DFT results

| compound | symmetry | case | functional | remark | result | experimental value |
|---|---|---|---|---|---|---|
| hexagonal CsIrTe2 | #194 | - | r²SCAN | - | calculated density 7.787 g/cm^3; mean distance to the closest neighbouring atom 2.969 Å; cell length a 4.157 Å; c lattice constant 16.54 Å; average Te-site bond length (3 nearest neighbors) 2.712 Å | - |
| MoSi2-type PdZr2 | - | - | GGA-PBEsol | - | frequency of the lowest Γ-point optical mode (negative values denote imaginary frequencies) 120.7 cm⁻¹; basal-plane resistivity due to electron-phonon scattering at 300 K 19.27 μΩ cm; ρ_ph(300 K) along c 20.99 μΩ cm; EPC constant λ 0.405; electronic mean free path at T = 300 K 7.790 nm | - |
| tetragonal Co8Mo | #139 | - | HSE06 | - | computed bandgap energy 0.00 eV | - |
| monoclinic AsBiLa3Sb | #15 | under an applied pressure of 0.5 GPa | r²SCAN | - | atomic volume 33.7 A^3/atom | - |
| monoclinic ordered Hg0.5Zn0.5Se0.75Te0.25 | #8 | +1.2% equibiaxial strain in (001) | Stillinger-Weber (force field) | - | energy relative to the unstrained structure 2.037 meV atom⁻¹; mean biaxial stress (tension positive) 1.003 GPa | - |
| ZrAgCd2 | P4/mmm | - | r²SCAN | doubtful | room-temperature resistivity 36.6 μΩ cm | - |
| L12 FePt3 | - | - | r²SCAN | not the ground state | cell length a 3.890 Å; calculated density 18.09 g/cm^3; mean distance to the closest neighbouring atom 2.750 Å; average distance from Pt to its 12 nearest neighbors 2.750 Å | a = 3.88 Å (L1_2), density = 18.41 g/cm³ (isoferroplatinum, calculated from X-ray cell) |
| monoclinic ordered In0.25Ga0.75P0.5Sb0.5 | #6 | -1.5% strain applied along the [100] axis | r²SCAN | without LO-TO splitting | highest-frequency Γ mode without LO–TO splitting 339 cm⁻¹ | - |
| rhombohedral As6In7N | #160 | - | PET-OMat-S (machine-learned potential) | - | bulk modulus B 52 GPa | - |
| cubic chromium dioxide | #205 | - | r²SCAN+SOC | - | density of states within about 0.4 eV of the Fermi energy 0.222 states/eV per atom; largest on-site spin moment 2.500 Bohr magnetons; largest absolute orbital contribution to an atom's magnetic moment 0.024 Bohr magnetons | - |
| CeHCl2 | P63/mmc | - | HSE06+D3(BJ) | - | net magnetic moment μ 0.25 μB per atom | - |
| orthorhombic ordered In0.75Al0.25As0.5Sb0.5 | #25 | - | r²SCAN | - | atomic volume 30.2 A^3/atom | - |
| Y6Al2C | Fm-3m | - | GGA-PBEsol | - | Poisson's ratio (Voigt–Reuss–Hill average) 0.209; longitudinal sound speed in the polycrystalline material 5.229 km s⁻¹; transverse sound velocity v_t of the polycrystalline aggregate 3.171 km s⁻¹; elastic Debye temperature θ_D 359.2 K | - |
| hexagonal AlB4Mo | #191 | - | GGA-PBEsol | without LO-TO splitting | highest-frequency Γ mode without LO–TO splitting 902 cm⁻¹ | - |
| TiRuNiAl | P4mm | - | r²SCAN | - | elastic Debye temperature θ_D 520.3 K | - |
| hexagonal AsPtY | #186 | - | GGA-PBEsol | - | frequency of the lowest Γ-point optical mode (negative values denote imaginary frequencies) 68.02 cm⁻¹ | - |